Within r2SCAN+rVV10, the reaction FC6H4NH2 → C6H5FN* + H* (by N-H scission) on clean Mo(110) (supercell area of 1.12 nm²) is found to have a Bader charge of the reacting Mo atom at the transition state of 0.26 e, a Bader charge of the reacting N atom at the transition state of -1.17 e and a Bader charge of the reacting H atom at the transition state of -0.01 e.